We ran DFT-PBE on a (100)-oriented GaAlTeO₆ surface in P4̄2₁m (slab thickness = 6.9 Å) and found that its calculated E_gap is 1.2 eV.